Calculated properties

orthorhombic calcium zirconium trioxide (Pnma, no. 62), K_Zr, 1-in-8 replacement
functional: hybrid DFT (HSE06)
calculated largest spacing between adjacent energy levels near the Fermi level: 2.779 eV
calculated energy gap between occupied and unoccupied states: 2.358 eV
net spin magnetic moment per cell: 3 μB
maximum spin magnetic moment on a single atom: 0.717 μB